Within r²SCAN with HSE06 band edges, the point defect S_{N} in Ba₂Si₅N₈ (No. 31) (site 2a at 0 0.8 0.84, in the growth that favours it most) (remark: further charges may be stable) is found to have a formation energy E_f of the defect with charge +1 for a Fermi level at the top of the valence band of 1.60 eV.

The point defect Scᵢ in YScO₃ (No. 62) (in the growth that favours it most) was studied in r²SCAN with HSE06 band edges, where its formation energy E_f of the defect with charge +1 for a Fermi level at the top of the valence band equals 0.59 eV.